Calculated properties

formula & space group & system & theory & remark & specific surface energy [J/m^2] \\
\hline
TiFeSb & F-43m & (110) surface, 8.3 Å film & BLYP & doubtful: it includes the strain energy of another functional's geometry & 1.14 \\
AgTi$_{2}$ (001) surface & I4/mmm & film thickness 12.1 Å & EAM (force field) & - & 1.65 \\
AlMn$_{2}$Ta (110) surface & Fm$\bar{3}$m & film thickness 8.4 Å & GGA-PBEsol & - & 2.71 \\
CoNaF$_{4}$ (010) surface & Cmmm & film thickness 7.1 Å & PET-OMat-S (machine-learned potential) & - & 0.15 \\